DFT results

ωB97X-D3(BJ) gives the post-reaction complex in the gas-phase reaction of Al(CH3)3 with Si(NH2)4 to give Al(CH3)2(NH2) and Si(CH3)(NH2)3 (singlet; second reactant: a molecular model of an amino group; surface modeled: silicon nitride) an entropy at 298 K and 1 bar relative to the separated reactants of -163.6 J/(mol K), a Al-N distance (additional bond between the two reactants) of 2.06 Å, a Al-N Mayer bond order (additional bond between the two reactants) of 0.53 and a total Hirshfeld charge on the first reactant's atoms of -0.10 e.

HSE06 hybrid DFT predicts that K in an interstitial position (K_i) in monoclinic hafnium dioxide (Δμi = 0 for all elements, relative to the elemental phases) (remark: a lower state may be missing; not checked against measurements) has a formation energy with Fermi level in mid gap of 4.71 eV, a most stable charge with Fermi level in mid gap of 1 e, a formation energy with Fermi level at valence band top (charge +1) of 1.87 eV and a formation energy with Fermi level at valence band top (charge 0) of 7.11 eV.

r2SCAN meta-GGA predicts that a Zn atom (bonded to 4 O; 3.85 Å from the defect) at interstitial H (charge -1; as H on metal; nearest metals Ga at 1.7 Å, Ga at 1.8 Å, Ga at 2.5 Å, In at 2.8 Å and Ga at 3.2 Å) in amorphous InGaZnO4 (cooled at 270 K/ps) (remark: such values missed their lab check; a learned potential made the glass; usually not the lowest form at this charge; includes a lasting rearrangement of the glass) has a quadrupole coupling C_Q of ⁶⁷Zn of -32.2 MHz and a field-gradient asymmetry η of 0.51.

B3LYP-D4/C-PCM with 12 explicit outer waters gives [Cu(C5H7O2)(OH)(H2O)3] (solvent: water) (octahedral, doublet, ligand bound by 2 carbonyl O; ligand, in any protonation state: acetylacetonate) a mean bond length from Cu to the ligand's carbonyl O of 1.984 Å, a mean bond length from Cu to hydroxide of 1.946 Å, a mean bond length from Cu to water of 2.382 Å, a number of hydrogen bonds donated to the outer waters of 7 and a number of hydrogen bonds accepted from the outer waters of 6.

HISS gives near-interface H interstitial in SiO2/Si(110) (0.0 Å into the Si from interface 2, bonded to 1 O at charge +1, bonded to 1 Si at charge -1, Fermi level at the VBM of Si, against H2 molecules) (remark: one site in one model; a charge may be bound only by the small cell; not checked against measurements) a formation energy (charge 0) of 1.57 eV.

HSE06 hybrid DFT gives one N atom replacing one O atom in amorphous In-Zn oxide (In:Zn atomic ratio 5:1) (oxygen position formerly bound to one zinc (2.07 Å) and three indium atoms (2.16, 2.19, 2.33 Å)) (remark: a learned potential made the glass; not checked against measurements, and a related check on crystals missed; a single hole may be bound too weakly; one site in one model; includes a lasting rearrangement of the glass) a transition level below conduction band (+1/0) of -0.06 eV and a transition level above valence band (+1/0) of 1.97 eV.

r²SCAN molecular dynamics predicts that the O primary knock-on atom (PKA) in disilicon dinitride oxide (sinoite lattice with c < b < a, 2-fold Si-coordinated site, cell size 200 atoms, temperature 0 K, knock-on direction ca. 3° from antiparallel to a site-to-neighbour bond, 29° off the vector to a bonded neighbour, 99° off the c axis, N atom 2.7 Å ahead with a lateral offset of 0.5 Å, one simulation with 20.6 eV transferred to the struck atom) has a number of vacant N sites left of 0.00, a number of vacant O sites left of 1, a number of vacant Si sites left of 0.00, a number of atoms left out of place (interstitial, shifted or on another element's site) of 2, a number of atoms that took a like atom's site of 0.00 and a final distance of the struck atom from its site of 2.9 Å.

rev-vdW-DF2 predicts that solid Zn(C8H14NO)2 (C8H14NO has SMILES CCCN=C(C)C=C(C)[O-]) (molecular crystal, C2, Z = 2 (primitive cell)) has a density of 1.346 g/cm³ and a lattice constant along the unique axis of 5.681 Å.

r2SCAN meta-GGA predicts that an added Cu atom in a-Ru46W28N26 (largest interstitial voids as initial sites, relaxed, arithmetic mean over sites) (remark: this method missed its lab check; a learned potential made the glass; the glass settled further at some sites; single hops understate the barrier to diffusion) has a barrier of the easiest single hop of 1.19 eV and a solution energy at the easiest hop's saddle (against bulk Cu) of 1.55 eV.

ωB97M-V/SMD//B3LYP-D4 gives Ge-Ge bond breaking by HF in aqueous germanium etching (cluster model GeH(GeH3)2-GeH3) (microsolvated by 3 additional H2O, c(etchant) = 1 mol/L, direct path without an adduct) (remark: this method missed its lab check; the change with temperature is unreliable; ωB97M-V's barriers for Ge and SiGe are far above those from measured etch rates) a Gibbs energy barrier at 80 °C (largest rise from the reactants or any minimum reached first) of 173.8 kJ/mol and a log10 of the Eyring rate per bond in s⁻¹ (80 °C, 1 mol/L of etchant) of -12.8.

r²SCAN on r²SCAN+rVV10 geometries predicts that intact adsorbed Mo(NMe2)4 on Ru(0001)-(2×2) with 0.25 ML of O in hcp sites (areal coverage of 0.99 per square nanometer) (remark: partly dissociated, with a bond stretched by over 18%) has a work function with the adsorbate of 3.30 eV.

PBE0-D3(BJ)/SMD//B3LYP-D4 predicts that the splitting of the Si–Br bond in Si(SiH3)3–Br (a cluster mimicking Si after halogen-based etching) by molecular water under aqueous conditions (associative pathway in pure water, 3 extra explicit H2O) (remark: this method missed its lab check) has a Gibbs energy of the reactant complex relative to the separated reactants (25 °C) of 23.1 kJ/mol, a Gibbs energy of the intermediate relative to the separated reactants (adduct, 25 °C) of 14.0 kJ/mol, a Gibbs energy of the second transition state relative to the separated reactants (Si-Br breaks and H transfer, 25 °C) of 17.6 kJ/mol and a Gibbs energy of the product complex relative to the separated reactants (25 °C) of -1.3 kJ/mol.